Computed values

Task: estimate the r2SCAN + spin-orbit coupling + Boltzmann transport with a constant mean free path result for TiP-type ZrAs (r2SCAN structure) (remark: the same calculation in r2SCAN missed its lab check).
Answer: Hall carrier concentration n_H at 295 K (from the magnitude of the mean R_H) 0.567 ×10²² cm⁻³ and Hall mobility at 295 K normalized to a 1 nm mean free path 3.89 cm²/Vs

Q: What does PBEsol + Boltzmann transport with a constant mean free path give for ScRhGe [P-62m] (r2SCAN structure) (remark: the same calculation in r2SCAN missed its lab check; the mean Hall coefficient's sign depends on the scattering that is assumed; so anisotropic that a polycrystal's value can lie far from the mean)?
A: The Hall carrier concentration n_H at 295 K (from the magnitude of the mean R_H) is 0.560 ×10²² cm⁻³ and the Hall mobility at 295 K normalized to a 1 nm mean free path is 6.67 cm²/Vs.